First-principles data

trigonal Al2Si2Sr [P-3m1], r2SCAN structure; HSE06 + Boltzmann transport with a constant relaxation time (remark: the same calculation in r2SCAN missed its lab check on Hall coefficients for a constant mean free path; its Fermi surface is small, so slight doping could change this greatly; the mean Hall coefficient's sign depends on the scattering that is assumed; so anisotropic that a polycrystal's value can lie far from the mean); ordinary RH at 295 K (H ∥ a, low-field limit, negative if electron-like): 51.3 ×10⁻¹⁰ m³/C; low-field ordinary Hall coefficient RH at 295 K for B ∥ c: 108 ×10⁻¹⁰ m³/C; direction-averaged ordinary low-field Hall coefficient RH at 295 K (negative for electrons): 70.3 ×10⁻¹⁰ m³/C
rhombohedral InPbRh3S2 [R-3m], r2SCAN structure; LAK + Boltzmann transport with a constant relaxation time (remark: the same calculation in r2SCAN missed its lab check on Hall coefficients for a constant mean free path; a component's sign depends on the scattering that is assumed; so anisotropic that a polycrystal's value can lie far from the mean); ordinary RH at 295 K (H ∥ a, low-field limit, negative if electron-like): 40.3 ×10⁻¹⁰ m³/C; low-field ordinary Hall coefficient RH at 295 K for B ∥ c: 18.4 ×10⁻¹⁰ m³/C; direction-averaged ordinary low-field Hall coefficient RH at 295 K (negative for electrons): 33.0 ×10⁻¹⁰ m³/C
Rh4Pb5 [Fmmm], r2SCAN structure, axes a < b < c; HSE06 + Boltzmann transport with a constant relaxation time (remark: the same calculation in r2SCAN missed its lab check on Hall coefficients for a constant mean free path; a component's sign depends on the scattering that is assumed); ordinary RH at 295 K (H ∥ a, low-field limit, negative if electron-like): 1.96 ×10⁻¹⁰ m³/C; low-field Hall coefficient R0 for H ∥ b at T = 295 K: 1.38 ×10⁻¹⁰ m³/C; low-field ordinary Hall coefficient RH at 295 K for B ∥ c: 2.30 ×10⁻¹⁰ m³/C; direction-averaged ordinary low-field Hall coefficient RH at 295 K (negative for electrons): 1.88 ×10⁻¹⁰ m³/C
orthorhombic PdSnY [Pnma], r2SCAN structure, axes b < a < c; r2SCAN + Boltzmann transport with a constant relaxation time (remark: this method missed its lab check on Hall coefficients for a constant mean free path; a component's sign depends on the scattering that is assumed); ordinary RH at 295 K (H ∥ a, low-field limit, negative if electron-like): 8.59 ×10⁻¹⁰ m³/C; low-field Hall coefficient R0 for H ∥ b at T = 295 K: 0.414 ×10⁻¹⁰ m³/C; low-field ordinary Hall coefficient RH at 295 K for B ∥ c: 3.74 ×10⁻¹⁰ m³/C; direction-averaged ordinary low-field Hall coefficient RH at 295 K (negative for electrons): 4.25 ×10⁻¹⁰ m³/C
hexagonal Pt2Sn3 [P6_3/mmc], r2SCAN structure; r2SCAN + Boltzmann transport with a constant mean free path (remark: this method missed its lab check; the bands' parts of the mean Hall coefficient nearly cancel, so unequal scattering could change even its sign; so anisotropic that a polycrystal's value can lie far from the mean); ordinary RH at 295 K (H ∥ a, low-field limit, negative if electron-like): 0.024 ×10⁻¹⁰ m³/C; low-field ordinary Hall coefficient RH at 295 K for B ∥ c: 0.623 ×10⁻¹⁰ m³/C; direction-averaged ordinary low-field Hall coefficient RH at 295 K (negative for electrons): 0.224 ×10⁻¹⁰ m³/C
hexagonal Laves phase LaOs2, r2SCAN structure; PBEsol + Boltzmann transport with a constant relaxation time (remark: the same calculation in r2SCAN missed its lab check on Hall coefficients for a constant mean free path; a component's sign depends on the scattering that is assumed); ordinary RH at 295 K (H ∥ a, low-field limit, negative if electron-like): 0.644 ×10⁻¹⁰ m³/C; low-field ordinary Hall coefficient RH at 295 K for B ∥ c: -3.27 ×10⁻¹⁰ m³/C; direction-averaged ordinary low-field Hall coefficient RH at 295 K (negative for electrons): -0.660 ×10⁻¹⁰ m³/C
rhombohedral Li5NaSn4 [R3m], r2SCAN structure; r2SCAN + Boltzmann transport with a constant relaxation time (remark: this method missed its lab check on Hall coefficients for a constant mean free path); ordinary RH at 295 K (H ∥ a, low-field limit, negative if electron-like): -12.5 ×10⁻¹⁰ m³/C; low-field ordinary Hall coefficient RH at 295 K for B ∥ c: -8.47 ×10⁻¹⁰ m³/C; direction-averaged ordinary low-field Hall coefficient RH at 295 K (negative for electrons): -11.1 ×10⁻¹⁰ m³/C
orthorhombic AuCdSr [Pnma], r2SCAN structure, axes b < a < c; r2SCAN + Boltzmann transport with a constant mean free path (remark: this method missed its lab check); ordinary RH at 295 K (H ∥ a, low-field limit, negative if electron-like): 3.98 ×10⁻¹⁰ m³/C; low-field Hall coefficient R0 for H ∥ b at T = 295 K: -3.54 ×10⁻¹⁰ m³/C; low-field ordinary Hall coefficient RH at 295 K for B ∥ c: 2.76 ×10⁻¹⁰ m³/C; direction-averaged ordinary low-field Hall coefficient RH at 295 K (negative for electrons): 1.06 ×10⁻¹⁰ m³/C
monoclinic S7Y5 [C2/m], r2SCAN structure, axes b < c < a; r2SCAN with spin–orbit coupling + Boltzmann transport with a constant mean free path (remark: the same calculation in r2SCAN missed its lab check; a component's sign depends on the scattering that is assumed; so anisotropic that a polycrystal's value can lie far from the mean); direction-averaged ordinary low-field Hall coefficient RH at 295 K (negative for electrons): -3.68 ×10⁻¹⁰ m³/C
rhombohedral Ba2Mg17 [R-3m], r2SCAN structure; HSE06 + Boltzmann transport with a constant mean free path (remark: the same calculation in r2SCAN missed its lab check); ordinary RH at 295 K (H ∥ a, low-field limit, negative if electron-like): 4.75 ×10⁻¹⁰ m³/C; low-field ordinary Hall coefficient RH at 295 K for B ∥ c: 5.43 ×10⁻¹⁰ m³/C; direction-averaged ordinary low-field Hall coefficient RH at 295 K (negative for electrons): 4.97 ×10⁻¹⁰ m³/C
cubic In2LiRh [Fm-3m], r2SCAN structure; PBEsol + Boltzmann transport with a constant mean free path (remark: the same calculation in r2SCAN missed its lab check); ordinary low-field Hall coefficient RH at 295 K (negative for electrons): 0.766 ×10⁻¹⁰ m³/C
orthorhombic IrZr [Cmcm], r2SCAN structure, axes a < c < b; r2SCAN + Boltzmann transport with a constant relaxation time (remark: this method missed its lab check on Hall coefficients for a constant mean free path; a component's sign depends on the scattering that is assumed; so anisotropic that a polycrystal's value can lie far from the mean); ordinary RH at 295 K (H ∥ a, low-field limit, negative if electron-like): 13.2 ×10⁻¹⁰ m³/C; low-field Hall coefficient R0 for H ∥ b at T = 295 K: -0.576 ×10⁻¹⁰ m³/C; low-field ordinary Hall coefficient RH at 295 K for B ∥ c: 2.58 ×10⁻¹⁰ m³/C; direction-averaged ordinary low-field Hall coefficient RH at 295 K (negative for electrons): 5.06 ×10⁻¹⁰ m³/C
LaMg2Cu9 [P63/mmc], r2SCAN structure; r2SCAN + Boltzmann transport with a constant relaxation time (remark: this method missed its lab check on Hall coefficients for a constant mean free path); ordinary RH at 295 K (H ∥ a, low-field limit, negative if electron-like): 3.45 ×10⁻¹⁰ m³/C; low-field ordinary Hall coefficient RH at 295 K for B ∥ c: -4.65 ×10⁻¹⁰ m³/C; direction-averaged ordinary low-field Hall coefficient RH at 295 K (negative for electrons): 0.749 ×10⁻¹⁰ m³/C
SnP [I4mm], r2SCAN structure; r2SCAN with spin–orbit coupling + Boltzmann transport with a constant mean free path (remark: the same calculation in r2SCAN missed its lab check; so anisotropic that a polycrystal's value can lie far from the mean); ordinary RH at 295 K (H ∥ a, low-field limit, negative if electron-like): -2.99 ×10⁻¹⁰ m³/C; low-field ordinary Hall coefficient RH at 295 K for B ∥ c: -2.79 ×10⁻¹⁰ m³/C; direction-averaged ordinary low-field Hall coefficient RH at 295 K (negative for electrons): -2.92 ×10⁻¹⁰ m³/C
cubic AuBiCa, r2SCAN structure; r2SCAN + Boltzmann transport with a constant mean free path (remark: this method missed its lab check; without dispersion, so weakly bound layers or chains may lie too far apart); ordinary low-field Hall coefficient RH at 295 K (negative for electrons): -69.6 ×10⁻¹⁰ m³/C
1T-NiTe2 [P-3m1]; RPBE + Boltzmann transport with electron-phonon scattering (remark: the same calculation in r2SCAN missed its lab check on Hall coefficients for a constant mean free path; without dispersion, so weakly bound layers or chains may lie too far apart); ordinary RH at 295 K (H ∥ a, low-field limit, negative if electron-like): -0.803 ×10⁻¹⁰ m³/C; low-field ordinary Hall coefficient RH at 295 K for B ∥ c: -2.55 ×10⁻¹⁰ m³/C; direction-averaged ordinary low-field Hall coefficient RH at 295 K (negative for electrons): -1.39 ×10⁻¹⁰ m³/C; 295 K Hall mobility calculated from directional means (phonon scattering only): 4.8 cm²/(V s)